Q: What does PET-OMat-S (machine-learned potential) give for Cu10CoNi (I4/mmm) (remark: without LO-TO splitting)?
A: The highest phonon wavenumber at q = 0 (without LO–TO splitting) is 257 cm⁻¹.

Q: What does r²SCAN+SOC give for Ga7NP3Bi3 (R3m)?
A: The DOS near E_F (about ±0.4 eV) is 0.171 states/eV per atom.